Compound, Case, Theory, Remark, Ionization potential (IP) [eV]
GeBiSbTe₄, ultrathin sheet, DFT (LDA), doubtful, 5.1
HfZrSn4S12, "sheet, +4% uniaxial strain along a shortest lattice vector, other dimensions held", LAK, -, 7.3
indium(II) sulfide (InS), "ultrathin sheet, constrained to the InSe lattice", DFT (PBE), -, 6.1
Sn₃ZnO₄, "ultrathin sheet, in-plane εxx = εyy = +3%", HSE06@PBE, doubtful, 5.9
AsSbSTe₂, ultrathin sheet, RPBE, doubtful, 5.6
cadmium dichloride (CdCl₂), ultrathin sheet, DFT (r2SCAN), -, 8.4
In₄Te₂SeS, "ultrathin sheet, uniaxial strain of -0.75% parallel to the shortest primitive vector", DFT (LDA), doubtful, 5.5
antimony oxysulfide (Sb₂OS₂), ultrathin sheet, LAK, -, 5.6
HAlO₂, "ultrathin sheet, uniaxial strain εyy = -1.2%, y in-plane and ⊥ shortest lattice vector", r2SCAN+D4, -, 6.0
platinum(IV) selenide (PtSe₂), "ultrathin sheet, in-plane εxx = εyy = +1.2%", DFT (r2SCAN), -, 6.0
Mo₂S₃Te, ultrathin sheet, HSE06@PBE, -, 5.6
moly disulfide (MoS₂), "ultrathin sheet, uniaxial strain εyy = -0.8%, y in-plane and ⊥ shortest lattice vector", hybrid DFT (HSE06), -, 6.3